First-principles data

formula	symmetry	method	first-neighbor distance r(H–O) [angstrom]	first-neighbor distance r(C–H) [angstrom]	first-neighbor distance r(C–O) [angstrom]	first-neighbor distance r(C–C) [angstrom]
C21H36O8	#1	r2SCAN+rVV10	0.97	1.09	1.21	1.49